Calculated properties

r²SCAN+rVV10//rev-vdW-DF2 predicts that SiH3CH3* → SiH2CH3* + H* on W-precovered, Si-terminated tetragonal WSi2(112) (18.5 W/nm²) (lateral cell area: 1.24 nm²) (remark: the same calculation in rev-vdW-DF2 missed its lab check on clean surfaces' barriers; the barrier may be far too high, as the path may not begin at the reactant's lowest pose; the layer is metastable; the barrier may be far too high, as the top wasn't joined to the reactant; no saddle, as the path falls straight to the products) has an E_a,app along the proposed path (gas-phase reactant as reference) of -2.63 eV.
RPBE//rev-vdW-DF2 gives the reaction AlH3(N(CH3)3)* → AlH2(N(CH3)3)* + H* on Al-terminated Al3Ta(110) precovered with 17.9 Ta per nm² (1.4 nm² cell) (remark: no saddle, as the path falls straight to the products) an E_a,app along the proposed path (gas-phase reactant as reference) of -3.08 eV.
r²SCAN+rVV10//rev-vdW-DF2 predicts that the transfer of one chlorine atom from Al(CH3)2Cl* to the surface, leaving Al(CH3)2*, on Al/Sc-terminated Al3Sc(111) with Sc preadsorbed at an areal density of 10.3 nm⁻² (lateral cell area: 1.16 nm²) (remark: the same calculation in rev-vdW-DF2 missed its lab check on clean surfaces' barriers; may include the slab's own magnetism; no saddle was found on the path) has an E_a,app along the proposed path (gas-phase reactant as reference) of -3.02 eV.